At the HISS level, Al2AgS4 (space group P-42m) shows a calculated band gap of 0.0 eV.
According to HSE06 hybrid DFT, Ir7Cr (space group Fm-3m) (+3% biaxial strain in the (111) plane, other dimensions held) has a net magnetic moment of 0.2 μB per atom.
According to HSE06+D3(BJ), V5Se2 (space group I4/mmm) (+1.5% shear strain between [100] and [001]) has a density of states within about 0.2 eV of the Fermi level of 0.582 states/eV per atom.
At the HSE06 hybrid DFT level, SnPb4S3Se2 (space group I4/mmm) shows a formation energy of -0.5 eV per atom.